Calculations on hydroxylated (001)-oriented monoclinic ZrO2 with 7.5 bridging OH nm⁻², plus 7.5 adsorbed HCl nm⁻² (1.07 nm² supercell) with r2SCAN+rVV10 (remark: a rebuilt layer, which a real surface needn't reach; from a provisional projection) yield an avg. ICOHP (O–Zr back bonds, intact), before modification, surface O binding 1 added H of -6.25 eV and an average O-Zr back-bond ICOHP after surface modification (unbroken bonds, surface O with 1 added H) of -4.29 eV.